Calculated properties

[r2SCAN] Ba6O18Sc2W3 (space group R-3m): stiffness matrix element C11 = 248 GPa, stiffness matrix element C12 = 81.6 GPa, stiffness matrix element C13 = 68.9 GPa, stiffness matrix element C33 = 205 GPa, stiffness matrix element C44 = 55.5 GPa, stiffness matrix element C14 = -11.6 GPa
[r2SCAN] Fe8Zn (space group I4/mmm): stiffness matrix element C11 = 199 GPa, stiffness matrix element C12 = 161 GPa, stiffness matrix element C13 = 142 GPa, stiffness matrix element C33 = 188 GPa, stiffness matrix element C44 = 102 GPa, stiffness matrix element C66 = 93.4 GPa
[r2SCAN] NbAgZn2 (space group P4/mmm): stiffness matrix element C11 = 221 GPa, stiffness matrix element C12 = 79.5 GPa, stiffness matrix element C13 = 105 GPa, stiffness matrix element C33 = 160 GPa, stiffness matrix element C44 = 85.5 GPa, stiffness matrix element C66 = 25.5 GPa
[r2SCAN] Ti6NbZn5 (space group Cmmm): stiffness matrix element C11 = 222 GPa, stiffness matrix element C12 = 41.3 GPa, stiffness matrix element C13 = 110 GPa, stiffness matrix element C22 = 220 GPa, stiffness matrix element C23 = 101 GPa, stiffness matrix element C33 = 149 GPa
[r2SCAN] B2CdCu2O6 (space group P21/c): stiffness matrix element C46 = 29.0 GPa
[r2SCAN] CaO8P2Ti (space group C2/c): stiffness matrix element C44 = 80.7 GPa, stiffness matrix element C55 = 43.4 GPa, stiffness matrix element C66 = 52.3 GPa, stiffness matrix element C15 = 3.8 GPa, stiffness matrix element C25 = 9.9 GPa, stiffness matrix element C35 = -4.3 GPa
[r2SCAN] Ca4IrPd (space group C2/c) (remark: elastically unstable): stiffness matrix element C46 = 6.3 GPa
[r2SCAN] Ga3Ge2IrZr3 (space group P-62m): stiffness matrix element C11 = 150 GPa, stiffness matrix element C12 = 133 GPa, stiffness matrix element C13 = 117 GPa, stiffness matrix element C33 = 231 GPa, stiffness matrix element C44 = 50.1 GPa
[r2SCAN] La2Ga2Si (space group Cmcm): stiffness matrix element C11 = 106 GPa, stiffness matrix element C12 = 39.6 GPa, stiffness matrix element C13 = 58.2 GPa, stiffness matrix element C22 = 148 GPa, stiffness matrix element C23 = 38.9 GPa, stiffness matrix element C33 = 114 GPa
[r2SCAN] Rb2Rh3S4 (space group Fmmm): stiffness matrix element C44 = 5.8 GPa, stiffness matrix element C55 = 9.9 GPa, stiffness matrix element C66 = 24.7 GPa
[r2SCAN] AgAu2CaZn4 (space group R-3m): stiffness matrix element C11 = 148 GPa, stiffness matrix element C12 = 84.8 GPa, stiffness matrix element C13 = 43.4 GPa, stiffness matrix element C33 = 60.5 GPa, stiffness matrix element C44 = 14.3 GPa, stiffness matrix element C14 = -21.2 GPa
[r2SCAN] CuInS3Sr (space group P21/m): stiffness matrix element C46 = 1.4 GPa
[r2SCAN] AgO3V (space group P21/m): stiffness matrix element C11 = 106 GPa, stiffness matrix element C12 = 61.9 GPa, stiffness matrix element C13 = 34.0 GPa, stiffness matrix element C22 = 213 GPa, stiffness matrix element C23 = 53.9 GPa, stiffness matrix element C33 = 61.3 GPa
[r2SCAN] AsP5Sc6 (space group C2/m): stiffness matrix element C46 = 17.4 GPa
[r2SCAN] Dy2S5Sn (space group Pbam): stiffness matrix element C11 = 130 GPa, stiffness matrix element C12 = 51.7 GPa, stiffness matrix element C13 = 44.5 GPa, stiffness matrix element C22 = 163 GPa, stiffness matrix element C23 = 65.4 GPa, stiffness matrix element C33 = 169 GPa
[r2SCAN] YRhSb (space group Pnma): stiffness matrix element C44 = 53.4 GPa, stiffness matrix element C55 = 48.6 GPa, stiffness matrix element C66 = 37.6 GPa